a-InGaZnO (In:Ga:Zn = 1:2:1), O atom (bonded to 2 Ga and 2 Zn; 3.65 Å from the defect) at an O vacancy holding one H (charge -1; as H on metal; the missing O was bonded to 1 In, 2 Ga and 1 Zn; nearest metals Ga at 1.8 Å, In at 2.0 Å, In at 2.2 Å, Zn at 2.5 Å and In at 3.2 Å)
functional: LAK on r²SCAN geometries
remark: such values missed their lab check; a learned potential made the glass; the structure isn't a minimum in HSE06; metals trap two of the electrons, and in HSE06 such forms are almost never as stable as charge +1; the sign means little, as η is near 1
nuclear quadrupole coupling constant C_Q of ¹⁷O: 3.58 MHz

interstitial oxygen in amorphous indium gallium zinc oxide (In:Ga:Zn = 4:1:1), at a site where it rests at charge 0 as a peroxide ion, with O bonded to In at 2.15 Å, In at 2.37 Å, and O bonded to In at 2.15 Å, In at 2.28 Å, In at 2.38 Å, Fermi level at the conduction band minimum, against ½O2
functional: HISS
remark: a learned potential made the glass; not checked against measurements, and a related check on crystals missed; a single hole may be bound too weakly; one site in one model
E^f (q = -1): 0.55 eV